Computed values

Sc$_{3}$InS$_{6}$ (space group R3), arsenic-for-sulfur substitution (As$_{\mathrm{S}}$) (site 2 of 2), 1 in 24
functional: HSE
calculated largest energy gap near the Fermi level: 1.321 eV
calculated E$_{gap}$ (HOMO-LUMO): 1.321 eV
net spin magnetisation per cell: 1 Bohr magnetons
largest single-site spin moment (m$_{max}$): 0.455 Bohr magnetons

titanite-type CaGe2O5 (space group C2/c), Zn substituting for Ge (6-fold site), 1 in 8
functional: r²SCAN
lattice parameter a: 6.575 Å
lattice constant b: 8.842 Å
lattice parameter c: 7.074 Å
average distance from the impurity site to the 6 nearest atoms: 2.059 Å
volumetric strain based on volume per atom: 2.934 %

SrI2-type europous iodide, tellurium-for-iodine substitution (Te$_{\mathrm{I}}$) (3-fold site), 1 in 16
functional: GGA-PBEsol
lattice parameter a: 7.676 Å
lattice constant b: 14.55 Å
lattice parameter c: 8.090 Å
average distance from the impurity site to the 3 nearest atoms: 3.083 Å
volumetric strain based on volume per atom: -1.639 %

CaCu$_{2}$Al (space group R-3m)
functional: r²SCAN
formation energy from the elements: -0.28 eV/atom